non-crystalline InGaZnO₄, O atom (bonded to 2 In and 1 Ga; 2.45 Å from the defect) at interstitial H (charge -1; as a hydroxyl; nearest metals Ga at 2.4 Å, In at 2.5 Å, In at 2.7 Å, In at 2.9 Å and In at 3.1 Å); r2SCAN meta-GGA (remark: not checked against measurements; a learned potential made the glass; metals trap two of the electrons, and in HSE06 such forms are almost never as stable as charge +1; includes a lasting rearrangement of the glass; without the cell's charged background, about 0.2 eV higher per unit of positive charge; with the core hole its sign may differ); initial-state oxygen 1s core-electron binding energy minus its mean value in the film without defects 0.23 eV; defect-induced initial-state shift in the O 1s binding energy of the same atom 0.61 eV